{"formula": "In₂PdLi", "sg": "Fm3̄m, cubic", "case": "r2SCAN lattice parameters and atomic positions", "xc": "r²SCAN + spin-orbit coupling", "product ρλ of resistivity and mean free path (constant mean free path) [×10⁻¹⁶ Ω m²]": 12.3}
{"formula": "SnCuLa", "sg": "P6₃/mmc, hexagonal", "case": "r2SCAN lattice parameters and atomic positions", "xc": "HSE06", "product ρλ of resistivity and mean free path (constant mean free path, along a) [×10⁻¹⁶ Ω m²]": 47.3, "product ρλ of resistivity and mean free path (constant mean free path, along c) [×10⁻¹⁶ Ω m²]": 103, "product ρλ of resistivity and mean free path (constant mean free path, from the conductivity's mean over directions) [×10⁻¹⁶ Ω m²]": 57.7}
{"formula": "PbCuLa", "sg": "P6₃/mmc, hexagonal", "case": "r2SCAN lattice parameters and atomic positions", "xc": "LAK", "product ρλ of resistivity and mean free path (constant mean free path, along a) [×10⁻¹⁶ Ω m²]": 51.7, "product ρλ of resistivity and mean free path (constant mean free path, along c) [×10⁻¹⁶ Ω m²]": 93.1, "product ρλ of resistivity and mean free path (constant mean free path, from the conductivity's mean over directions) [×10⁻¹⁶ Ω m²]": 60.7}
{"formula": "Zr5Sn3Si", "sg": "P63/mcm", "case": "r2SCAN structure", "xc": "r²SCAN + spin-orbit coupling", "product ρλ of resistivity and mean free path (constant mean free path, along a) [×10⁻¹⁶ Ω m²]": 34.5, "product ρλ of resistivity and mean free path (constant mean free path, along c) [×10⁻¹⁶ Ω m²]": 14.6, "product ρλ of resistivity and mean free path (constant mean free path, from the conductivity's mean over directions) [×10⁻¹⁶ Ω m²]": 23.7}
{"formula": "Tl₃Lu", "sg": "Pm3̄m, cubic", "case": "r2SCAN lattice parameters and atomic positions", "xc": "PBEsol", "product ρλ of resistivity and mean free path (constant mean free path) [×10⁻¹⁶ Ω m²]": 10.6}
{"formula": "TiPdGe", "sg": "P-62m", "case": "r2SCAN structure", "xc": "LAK", "product ρλ of resistivity and mean free path (constant mean free path, along a) [×10⁻¹⁶ Ω m²]": 65.2, "product ρλ of resistivity and mean free path (constant mean free path, along c) [×10⁻¹⁶ Ω m²]": 42.9, "product ρλ of resistivity and mean free path (constant mean free path, from the conductivity's mean over directions) [×10⁻¹⁶ Ω m²]": 55.6}
{"formula": "Ca6Ag16N", "sg": "Im-3m", "case": "r2SCAN structure", "xc": "LAK", "product ρλ of resistivity and mean free path (constant mean free path) [×10⁻¹⁶ Ω m²]": 24.9}
{"formula": "SnNi₂P", "sg": "Pnma, orthorhombic", "case": "crystal structure from r²SCAN, cell edges b, c, a in order of increasing length", "xc": "r²SCAN + spin-orbit coupling", "product ρλ of resistivity and mean free path (constant mean free path, along a) [×10⁻¹⁶ Ω m²]": 20.6, "product ρλ of resistivity and mean free path (constant mean free path, along b) [×10⁻¹⁶ Ω m²]": 9.67, "product ρλ of resistivity and mean free path (constant mean free path, along c) [×10⁻¹⁶ Ω m²]": 25.0, "product ρλ of resistivity and mean free path (constant mean free path, from the conductivity's mean over directions) [×10⁻¹⁶ Ω m²]": 15.6}
{"formula": "NiAs-type BiPt", "case": "r2SCAN lattice parameters and atomic positions", "xc": "HSE06", "product ρλ of resistivity and mean free path (constant mean free path, along a) [×10⁻¹⁶ Ω m²]": 8.88, "product ρλ of resistivity and mean free path (constant mean free path, along c) [×10⁻¹⁶ Ω m²]": 12.8, "product ρλ of resistivity and mean free path (constant mean free path, from the conductivity's mean over directions) [×10⁻¹⁶ Ω m²]": 9.88}
{"formula": "B32 ZnLi", "xc": "TASK", "remark": "not checked against measurements", "product ρλ of resistivity and mean free path (constant mean free path) [×10⁻¹⁶ Ω m²]": 8.52}
{"formula": "NiAs-type IrSb", "case": "r2SCAN lattice parameters and atomic positions", "xc": "r²SCAN + spin-orbit coupling", "remark": "the lattice has imaginary phonons at 295 K in one or more functionals", "product ρλ of resistivity and mean free path (constant mean free path, along a) [×10⁻¹⁶ Ω m²]": 10.2, "product ρλ of resistivity and mean free path (constant mean free path, along c) [×10⁻¹⁶ Ω m²]": 10.0, "product ρλ of resistivity and mean free path (constant mean free path, from the conductivity's mean over directions) [×10⁻¹⁶ Ω m²]": 10.2}
{"formula": "ScGe₂", "sg": "Cmcm, orthorhombic", "xc": "PBEsol", "remark": "not checked against measurements", "product ρλ of resistivity and mean free path (constant mean free path, along a) [×10⁻¹⁶ Ω m²]": 13.3, "product ρλ of resistivity and mean free path (constant mean free path, along b) [×10⁻¹⁶ Ω m²]": 16.7, "product ρλ of resistivity and mean free path (constant mean free path, along c) [×10⁻¹⁶ Ω m²]": 9.52, "product ρλ of resistivity and mean free path (constant mean free path, averaged over directions) [×10⁻¹⁶ Ω m²]": 12.5}
{"formula": "6R-CaGe₂", "case": "r2SCAN lattice parameters and atomic positions", "xc": "LAK", "product ρλ of resistivity and mean free path (constant mean free path, along a) [×10⁻¹⁶ Ω m²]": 121, "product ρλ of resistivity and mean free path (constant mean free path, along c) [×10⁻¹⁶ Ω m²]": 197, "product ρλ of resistivity and mean free path (constant mean free path, from the conductivity's mean over directions) [×10⁻¹⁶ Ω m²]": 139}
{"formula": "CdAuLa", "sg": "P6̄2m, hexagonal", "case": "r2SCAN lattice parameters and atomic positions", "xc": "LAK", "product ρλ of resistivity and mean free path (constant mean free path, along a) [×10⁻¹⁶ Ω m²]": 19.2, "product ρλ of resistivity and mean free path (constant mean free path, along c) [×10⁻¹⁶ Ω m²]": 11.4, "product ρλ of resistivity and mean free path (constant mean free path, from the conductivity's mean over directions) [×10⁻¹⁶ Ω m²]": 15.6}
{"formula": "Ni3S2", "sg": "R32", "case": "r2SCAN structure", "xc": "PBEsol", "product ρλ of resistivity and mean free path (constant mean free path, along a) [×10⁻¹⁶ Ω m²]": 19.5, "product ρλ of resistivity and mean free path (constant mean free path, along c) [×10⁻¹⁶ Ω m²]": 18.2, "product ρλ of resistivity and mean free path (constant mean free path, from the conductivity's mean over directions) [×10⁻¹⁶ Ω m²]": 19.1}
{"formula": "Pt₂Li", "sg": "Fd3̄m, cubic", "case": "r2SCAN lattice parameters and atomic positions", "xc": "r²SCAN + spin-orbit coupling", "product ρλ of resistivity and mean free path (constant mean free path) [×10⁻¹⁶ Ω m²]": 13.3}
{"formula": "InNi₂Ti₂", "sg": "P4₂/mnm, tetragonal", "case": "r2SCAN lattice parameters and atomic positions", "xc": "r²SCAN + spin-orbit coupling", "product ρλ of resistivity and mean free path (constant mean free path, along a) [×10⁻¹⁶ Ω m²]": 28.0, "product ρλ of resistivity and mean free path (constant mean free path, along c) [×10⁻¹⁶ Ω m²]": 8.91, "product ρλ of resistivity and mean free path (constant mean free path, from the conductivity's mean over directions) [×10⁻¹⁶ Ω m²]": 16.3}
{"formula": "TlPd₂Li", "sg": "I4/mmm, tetragonal", "case": "r2SCAN lattice parameters and atomic positions", "xc": "LAK", "product ρλ of resistivity and mean free path (constant mean free path, along a) [×10⁻¹⁶ Ω m²]": 17.3, "product ρλ of resistivity and mean free path (constant mean free path, along c) [×10⁻¹⁶ Ω m²]": 7.81, "product ρλ of resistivity and mean free path (constant mean free path, from the conductivity's mean over directions) [×10⁻¹⁶ Ω m²]": 12.3}
{"formula": "InRuSc₂", "sg": "P4/mmm, tetragonal", "case": "r2SCAN lattice parameters and atomic positions", "xc": "r²SCAN + spin-orbit coupling", "product ρλ of resistivity and mean free path (constant mean free path, along a) [×10⁻¹⁶ Ω m²]": 23.9, "product ρλ of resistivity and mean free path (constant mean free path, along c) [×10⁻¹⁶ Ω m²]": 12.4, "product ρλ of resistivity and mean free path (constant mean free path, from the conductivity's mean over directions) [×10⁻¹⁶ Ω m²]": 18.3}
{"formula": "Pd₂LuGe", "sg": "Pnma, orthorhombic", "case": "DFT structure at the r2SCAN level, a axis longest and c shortest", "xc": "LAK", "product ρλ of resistivity and mean free path (constant mean free path, along a) [×10⁻¹⁶ Ω m²]": 41.9, "product ρλ of resistivity and mean free path (constant mean free path, along b) [×10⁻¹⁶ Ω m²]": 21.4, "product ρλ of resistivity and mean free path (constant mean free path, along c) [×10⁻¹⁶ Ω m²]": 46.0, "product ρλ of resistivity and mean free path (constant mean free path, from the conductivity's mean over directions) [×10⁻¹⁶ Ω m²]": 32.5}
{"formula": "Pd₂MgCa₂", "sg": "Immm, orthorhombic", "case": "r2SCAN-optimized geometry with lattice parameters a < b < c", "xc": "LAK", "product ρλ of resistivity and mean free path (constant mean free path, along a) [×10⁻¹⁶ Ω m²]": 12.4, "product ρλ of resistivity and mean free path (constant mean free path, along b) [×10⁻¹⁶ Ω m²]": 14.2, "product ρλ of resistivity and mean free path (constant mean free path, along c) [×10⁻¹⁶ Ω m²]": 16.8, "product ρλ of resistivity and mean free path (constant mean free path, from the conductivity's mean over directions) [×10⁻¹⁶ Ω m²]": 14.2}
{"formula": "Zr2Ga3", "sg": "Fdd2", "case": "r2SCAN structure, axes c < a < b", "xc": "HSE06", "product ρλ of resistivity and mean free path (constant mean free path, along a) [×10⁻¹⁶ Ω m²]": 23.2, "product ρλ of resistivity and mean free path (constant mean free path, along b) [×10⁻¹⁶ Ω m²]": 27.4, "product ρλ of resistivity and mean free path (constant mean free path, along c) [×10⁻¹⁶ Ω m²]": 14.0, "product ρλ of resistivity and mean free path (constant mean free path, from the conductivity's mean over directions) [×10⁻¹⁶ Ω m²]": 19.8}
{"formula": "GaNiZr", "sg": "P6̄2m, hexagonal", "xc": "RPBE", "remark": "not checked against measurements; the phonons aren't converged; the lattice has imaginary phonons at 295 K in one or more functionals", "product ρλ of resistivity and mean free path (constant mean free path, along a) [×10⁻¹⁶ Ω m²]": 187, "product ρλ of resistivity and mean free path (constant mean free path, along c) [×10⁻¹⁶ Ω m²]": 9.45, "product ρλ of resistivity and mean free path (constant mean free path, averaged over directions) [×10⁻¹⁶ Ω m²]": 25.7}
{"formula": "Pd5CdAs", "sg": "P4/mmm", "case": "r2SCAN structure", "xc": "LAK", "product ρλ of resistivity and mean free path (constant mean free path, along a) [×10⁻¹⁶ Ω m²]": 16.8, "product ρλ of resistivity and mean free path (constant mean free path, along c) [×10⁻¹⁶ Ω m²]": 13.2, "product ρλ of resistivity and mean free path (constant mean free path, from the conductivity's mean over directions) [×10⁻¹⁶ Ω m²]": 15.4}
{"formula": "L10 GaTi", "xc": "PBEsol", "remark": "not checked against measurements", "product ρλ of resistivity and mean free path (constant mean free path, along a) [×10⁻¹⁶ Ω m²]": 8.49, "product ρλ of resistivity and mean free path (constant mean free path, along c) [×10⁻¹⁶ Ω m²]": 12.1, "product ρλ of resistivity and mean free path (constant mean free path, averaged over directions) [×10⁻¹⁶ Ω m²]": 9.44}
{"formula": "Hf₂Si", "sg": "I4/mcm, tetragonal", "xc": "RPBE", "remark": "not checked against measurements", "product ρλ of resistivity and mean free path (constant mean free path, along a) [×10⁻¹⁶ Ω m²]": 31.8, "product ρλ of resistivity and mean free path (constant mean free path, along c) [×10⁻¹⁶ Ω m²]": 11.0, "product ρλ of resistivity and mean free path (constant mean free path, averaged over directions) [×10⁻¹⁶ Ω m²]": 19.5}
{"formula": "PdScSi", "sg": "Pnma, orthorhombic", "case": "r²SCAN meta-GGA geometry, axes labelled c, a, b from longest to shortest", "xc": "r²SCAN + spin-orbit coupling", "product ρλ of resistivity and mean free path (constant mean free path, along a) [×10⁻¹⁶ Ω m²]": 31.8, "product ρλ of resistivity and mean free path (constant mean free path, along b) [×10⁻¹⁶ Ω m²]": 9.88, "product ρλ of resistivity and mean free path (constant mean free path, along c) [×10⁻¹⁶ Ω m²]": 32.3, "product ρλ of resistivity and mean free path (constant mean free path, from the conductivity's mean over directions) [×10⁻¹⁶ Ω m²]": 18.3}
{"formula": "CdPd", "sg": "P4/mmm, tetragonal", "xc": "HSE06", "remark": "not checked against measurements", "product ρλ of resistivity and mean free path (constant mean free path, along a) [×10⁻¹⁶ Ω m²]": 14.7, "product ρλ of resistivity and mean free path (constant mean free path, along c) [×10⁻¹⁶ Ω m²]": 8.56, "product ρλ of resistivity and mean free path (constant mean free path, averaged over directions) [×10⁻¹⁶ Ω m²]": 11.9}
{"formula": "WTe2", "sg": "Pmn21", "case": "r2SCAN structure, axes a < b < c", "xc": "r²SCAN", "remark": "without dispersion, so weakly bound layers or chains may lie too far apart; its Fermi surface is small, so slight doping could change this greatly", "product ρλ of resistivity and mean free path (constant mean free path, along a) [×10⁻¹⁶ Ω m²]": 177, "product ρλ of resistivity and mean free path (constant mean free path, along b) [×10⁻¹⁶ Ω m²]": 148, "product ρλ of resistivity and mean free path (constant mean free path, along c) [×10⁻¹⁶ Ω m²]": 820, "product ρλ of resistivity and mean free path (constant mean free path, from the conductivity's mean over directions) [×10⁻¹⁶ Ω m²]": 220}
{"formula": "CdAu₃", "sg": "Pm3̄m, cubic", "xc": "LAK", "remark": "not checked against measurements", "product ρλ of resistivity and mean free path (constant mean free path) [×10⁻¹⁶ Ω m²]": 8.65}
{"formula": "Pd₃Ca₂Sb₄", "sg": "I4/mmm, tetragonal", "case": "r2SCAN lattice parameters and atomic positions", "xc": "r²SCAN + spin-orbit coupling", "product ρλ of resistivity and mean free path (constant mean free path, along a) [×10⁻¹⁶ Ω m²]": 15.2, "product ρλ of resistivity and mean free path (constant mean free path, along c) [×10⁻¹⁶ Ω m²]": 101, "product ρλ of resistivity and mean free path (constant mean free path, from the conductivity's mean over directions) [×10⁻¹⁶ Ω m²]": 21.2}
{"formula": "B27-TiB", "xc": "TASK", "remark": "not checked against measurements", "product ρλ of resistivity and mean free path (constant mean free path, along a) [×10⁻¹⁶ Ω m²]": 18.4, "product ρλ of resistivity and mean free path (constant mean free path, along b) [×10⁻¹⁶ Ω m²]": 6.03, "product ρλ of resistivity and mean free path (constant mean free path, along c) [×10⁻¹⁶ Ω m²]": 15.5, "product ρλ of resistivity and mean free path (constant mean free path, averaged over directions) [×10⁻¹⁶ Ω m²]": 10.5}